DFT results

| Crystal | System | Method | Remark | Total activation energy for diffusion along [-111] [eV] | Total activation energy for diffusion along [1-12] [eV] |
|---|---|---|---|---|---|
| Mo self-diffusion along the metastable form of the coincidence interface of Mo(110) with two sheets of graphene | graphene strained by -0.1% and -2.6% to fit a 16:22 surface-cell match at 6.2° rotation | r2SCAN+rVV10 | the same calculation in r2SCAN missed its lab check; an idealized interface; the clean interface may be only metastable | 2.32 | 2.32 |